DD-RSH-CAM with spin-orbit coupling predicts that Bi2O3 (space group Pbca) has a theoretical E_g^dir − E_g (DD-RSH-CAM) of 0.00 eV.
DD-RSH-CAM with spin-orbit coupling predicts that MoZrPbO₆ (space group #160) has a theoretical E_g^dir − E_g (DD-RSH-CAM) of 0.39 eV.
DD-RSH-CAM with spin-orbit coupling gives RbCs₃Te₃S₃ (space group #1) a theoretical E_g^dir − E_g (DD-RSH-CAM) of 0.05 eV.
DD-RSH-CAM with spin-orbit coupling predicts that ThGe4S6 (space group P-1) has a theoretical E_g^dir − E_g (DD-RSH-CAM) of 0.08 eV.
DD-RSH-CAM with spin-orbit coupling predicts that molybdomenite (PbSeO₃) has a theoretical E_g^dir − E_g (DD-RSH-CAM) of 0.00 eV.
DD-RSH-CAM with spin-orbit coupling predicts that VYO₄ (space group #141) has a theoretical E_g^dir − E_g (DD-RSH-CAM) of 0.00 eV.
DD-RSH-CAM with spin-orbit coupling gives IrRu₃Sn₆LaTe₆ (space group #148) a theoretical E_g^dir − E_g (DD-RSH-CAM) of 0.52 eV.
DD-RSH-CAM with spin-orbit coupling gives SbTeI (space group #12) a theoretical E_g^dir − E_g (DD-RSH-CAM) of 0.36 eV.
DD-RSH-CAM with spin-orbit coupling predicts that BeNa₂Se₂ (space group #72) has a theoretical E_g^dir − E_g (DD-RSH-CAM) of 0.00 eV.
DD-RSH-CAM with spin-orbit coupling predicts that GeRuSe (space group #31) has a theoretical E_g^dir − E_g (DD-RSH-CAM) of 0.38 eV.
DD-RSH-CAM with spin-orbit coupling gives TaHfSrTlO₆ (space group #129) a theoretical E_g^dir − E_g (DD-RSH-CAM) of 0.53 eV.
DD-RSH-CAM with spin-orbit coupling gives GaBeAsTe (space group #160) a theoretical E_g^dir − E_g (DD-RSH-CAM) of 0.00 eV.
DD-RSH-CAM with spin-orbit coupling predicts that TiHfZn₂N₄ (space group #7) has a theoretical E_g^dir − E_g (DD-RSH-CAM) of 0.10 eV.
DD-RSH-CAM gives BeSiO₃ (space group #21) a theoretical E_g^dir − E_g (DD-RSH-CAM) of 0.11 eV.
DD-RSH-CAM with spin-orbit coupling gives wurtzite MgTe a theoretical E_g^dir − E_g (DD-RSH-CAM) of 0.00 eV.
DD-RSH-CAM with spin-orbit coupling gives Al3AsSe3 (space group R3m) a theoretical E_g^dir − E_g (DD-RSH-CAM) of 0.19 eV.
DD-RSH-CAM with spin-orbit coupling predicts that Sn₂PbS₅ (space group #62) has a theoretical E_g^dir − E_g (DD-RSH-CAM) of 0.31 eV.
DD-RSH-CAM with spin-orbit coupling gives SrZrB₂O₆ (space group #148) a theoretical E_g^dir − E_g (DD-RSH-CAM) of 0.00 eV.
DD-RSH-CAM with spin-orbit coupling gives Al₂GaCu₃O₆ (space group #164) a theoretical E_g^dir − E_g (DD-RSH-CAM) of 1.34 eV.
DD-RSH-CAM with spin-orbit coupling predicts that VZrPbNaO₆ (space group #160) has a theoretical E_g^dir − E_g (DD-RSH-CAM) of 0.39 eV.
DD-RSH-CAM with spin-orbit coupling predicts that InGeSiP (space group #25) has a theoretical E_g^dir − E_g (DD-RSH-CAM) of 0.00 eV.
DD-RSH-CAM with spin-orbit coupling predicts that K3TeSe2Cl (space group Amm2) has a theoretical E_g^dir − E_g (DD-RSH-CAM) of 0.24 eV.
DD-RSH-CAM with spin-orbit coupling gives ZnKAs (space group #194) a theoretical E_g^dir − E_g (DD-RSH-CAM) of 0.00 eV.
DD-RSH-CAM with spin-orbit coupling predicts that Cs₄Te₃S₃ (space group #4) has a theoretical E_g^dir − E_g (DD-RSH-CAM) of 0.04 eV.